Calculated properties

Compound & Space group & System & Functional & Remark & net spin moment [μB/atom] & experimental value \\
\hline
In2CoNi2Pd & Cmmm & - & PBEsol & - & 0.45 & - \\
MnIr3O8 & R-3m & +2% uniaxial strain along [11-20] & MS-B86bl & - & 0.18 & - \\
GaMnHfC & P-6m2 & - & r2SCAN & - & 0.42 & - \\
ZnMn3Ge2 & P6/mmm & same cell size and shape as Mn3SnGe2 & HSE06 & - & 1.64 & - \\
Ce2GeCl2 & P-3m1 & - & LDA & - & 0.35 & - \\
Mo2IrO6 & P-3m1 & at 7.5 GPa & OFR2 & not the ground state & 0.43 & - \\
CoHgC4N4Se4 & I-4 & -0.8% equibiaxial strain in (001) & PBEsol & doubtful: it relaxed to a cell whose proportions differ from the given one's by over 8% & 0.21 & - \\
V3CuO8 & C2/m & +1% equibiaxial strain in (010) & WC & doubtful: the result may have an error that comes from the set-up or the analysis & 0.00 & - \\
Rh2USi2 & I4/mmm & - & HISS & - & 0.00 & - \\
K3ErV2O8 & P-3m1 & - & mBEEF & - & 0.21 & - \\
CoZnC4N4Se4 & I-4 & - & r2SCAN & - & 0.21 & - \\
SnVW2Se8 & P3m1 & - & rev-vdW-DF2 & - & 0.08 & - \\
EuCo4P3 & P4/mmm & +2% biaxial strain in the (001) plane, other dimensions held & r2SCAN & - & 0.86 & - \\
GaPt2Fe & I4/mmm & - & r2SCAN & - & 0.86 & - \\
Sn2PdNi9 & P4/mmm & - & r2SCAN & - & 0.27 & - \\
Mn2SnAl & P4/mmm & - & PBEsol & - & 1.10 & - \\
VTaFe4 & F-43m & - & r2SCAN & doubtful: two programs disagree under PBEsol & 1.61 & - \\
NbCo2 & P63/mmc & +1.6% biaxial strain in the (0001) plane & PBEsol & - & 0.34 & - \\
Al5Co6Ta & Cmmm & - & PBEsol & - & 0.17 & - \\
PtNO2F6 & Cmmm & +1.6% uniaxial deformation along [010] & HSE06+D3(BJ) & - & 0.10 & - \\
InMnTiC & P63mc & - & MVS & - & 0.84 & - \\
Mo2CuZnO8 & P-1 & - & PBEsol & - & 0.08 & - \\
BiMnLiO & Pmma & - & HSE06 & - & 0.00 & - \\
UCs2Br6 & Fm-3m & - & r2SCAN & - & 0.22 & - \\
Pd3Co & P63/mmc & - & PBEsol & - & 0.79 & Pd3Co (phase not stated): saturation moment per atom = 0.85 μB (extrapolated to 0 K and infinite field, magnetic induction) \\
Co7RhNi2 & P3m1 & - & PBEsol & - & 1.32 & - \\
AlCr5Ti6 & Immm & - & PBEsol & - & 0.32 & - \\
Sn2Mn & I4/mcm & - & LAK & - & 1.14 & - \\
Ni5Fe & P4/mmm & +1% equibiaxial strain in (001) & PBEsol & - & 0.95 & - \\
Nb2FeCa3O9 & P-3m1 & at 12 gigapascals & HSE06 & doubtful: a missing or small moment may come from starting with too little spin, or none & 0.00 & - \\
MoV2Se6 & P-6m2 & +1% uniaxial deformation along [11-20] & rev-vdW-DF2 & - & 0.19 & - \\
MnCuO2 & P-1 & -2% equibiaxial strain in (001) & r2SCAN & - & 0.00 & - \\